First-principles data

orthorhombic SrI2 (No. 58), temperature: 300 by r²SCAN+rVV10 -> lattice contribution to the thermal conductivity at 300 K, maximized over direction (Boltzmann equation, r2SCAN functional) 0.60 W/m-K, r2SCAN BTE phonon thermal conductivity κph in the direction of poorest heat conduction at 300 K 0.54 W/m-K, lattice thermal conductivity anisotropy ratio κ_max/κ_min at 300 K (BTE, r2SCAN) 1.11, direction-averaged phonon thermal conductivity of the isotopically pure crystal at 300 K from the Boltzmann transport equation with r2SCAN 0.57 W/m-K, r2SCAN+vdW average phonon linewidth-to-frequency ratio at 300 K 5.7 %, proportion of κ_lat due to interband phonon tunnelling at 300 K (r2SCAN with vdW interactions) 16 %